r2SCAN+rVV10 run on ordered GaSb0.5P0.5 in Pna2_1 finished: V/N = 24 Å3/atom